{"formula": "ReSi", "sg": "P213", "xc": "DFT-r2SCAN", "compression modulus [GPa]": 266}
{"formula": "orthorhombic Cu3ZnAl2", "sg": "Imma", "xc": "DFT-r2SCAN", "compression modulus [GPa]": 138}
{"formula": "tetragonal MoCuAl2", "sg": "P4/mmm", "xc": "DFT-r2SCAN", "compression modulus [GPa]": 161}
{"formula": "monoclinic BiGa2Al(BO3)4", "sg": "C2", "xc": "DFT-r2SCAN", "compression modulus [GPa]": 194}
{"formula": "PrRh2P2", "sg": "P4/nmm", "xc": "DFT-r2SCAN", "compression modulus [GPa]": 167}
{"formula": "SrTaGe3", "sg": "P63/mmc", "xc": "DFT-r2SCAN", "compression modulus [GPa]": 94}
{"formula": "Sr2CaF6", "sg": "Immm", "xc": "DFT-r2SCAN", "compression modulus [GPa]": 79}
{"formula": "rhombohedral PdAlO2", "sg": "R-3m", "xc": "DFT-r2SCAN", "compression modulus [GPa]": 207}
{"formula": "monoclinic LaCuMgTe3", "sg": "P2_1/m", "xc": "r2SCAN+rVV10", "compression modulus [GPa]": 47}
{"formula": "Sc2PtSi2", "sg": "C2/m", "xc": "DFT-r2SCAN", "compression modulus [GPa]": 129}
{"formula": "tetragonal RuAsO4", "sg": "I4_1md", "xc": "DFT-r2SCAN", "compression modulus [GPa]": 227}
{"formula": "tetragonal FePt6Ag", "sg": "P4/mmm", "xc": "DFT-r2SCAN", "compression modulus [GPa]": 232}
{"formula": "tetragonal MgInAlTe4", "sg": "I-4", "xc": "r2SCAN+rVV10", "compression modulus [GPa]": 30}
{"formula": "C8H7NdO9", "sg": "P-1", "xc": "r2SCAN+rVV10", "compression modulus [GPa]": 40}
{"formula": "tetragonal Cu4Au5", "sg": "I4/mmm", "xc": "DFT-r2SCAN", "compression modulus [GPa]": 156}
{"formula": "tetragonal CaNi4B4", "sg": "P4_2/n", "xc": "DFT-r2SCAN", "compression modulus [GPa]": 187}